DFT results

Calculations on a metal with a share of the trapped electrons at interstitial H (charge -1; with two electrons trapped on metals) in indium gallium oxide (amorphous, 3 In per 1 Ga) with HSE06 on r²SCAN geometries (remark: such values missed their lab check; a learned potential made the glass; some sites may ionize in a larger cell; some sites aren't minima in HSE06; some sites include a lasting rearrangement of the glass; most sites are probably less stable than at charge +1) yield a mean abs(C_Q) of ⁷¹Ga for 8 sites with Ga as that atom of 17.1 MHz, a minimum absolute ⁷¹Ga quadrupolar coupling constant C_Q among 8 sites where that atom is Ga of 13.6 MHz, an absolute ⁷¹Ga C_Q (highest of 8 sites where that metal is Ga) of 21.7 MHz and a 1σ spread of the ⁷¹Ga NQCC (C_Q, absolute value) across 8 Ga-occupied sites of 3.1 MHz.